YMn₃Al₄O₁₂ [Im-3] | r²SCAN+U and HSE06 | static dielectric constant 18.8
Nb₃O₇F [Cm] | r2SCAN | static dielectric constant 23.8
BaLaAgS₃ [Cmcm] | r²SCAN and r²SCAN+rVV10 | static dielectric constant 14.6
Zn4SeS3 [R3m] | r2SCAN | static dielectric constant 8.8
ScTaSi2O8 [I-4m2] | r2SCAN | static dielectric constant 13.2
CsRb2PdF5 [P4/mbm] | r2SCAN | static dielectric constant 8.8
BaEr2NiO5 [Immm] | r²SCAN+U and HSE06 | static dielectric constant 20.5
Ag₂Zn₂TeO₆ [C2/m] | r2SCAN | static dielectric constant 8.5
Y₃ScO₆ [Cmc2₁] | r2SCAN | static dielectric constant 15.9
Na₂CuAs [Cmcm] | r2SCAN | static dielectric constant 14.9
Ba₂SnTe₂S₂ [P2₁/m] | r²SCAN and r²SCAN+rVV10 | static dielectric constant 12.8
MgCdSeS [P3m1] | r²SCAN and r²SCAN+rVV10 | static dielectric constant 7.7